Calculated properties

Compound & Case & Functional & Remark & E$_a$ from the adsorbed reactant [eV] & Transition-state energy referenced to the vapour-phase reactant [eV] \\
\hline
reaction Ru(C2H5)Cp(CO)2* → Ru(C2H5)(CO)2* + (Cp)* on Ru(0001) precovered with 7.5 H per nm² & 1.59 nm² cell & rev-vdW-DF2 & this method missed its lab check on clean surfaces' barriers; DFT didn't follow the whole path & 0.55 & -2.05 \\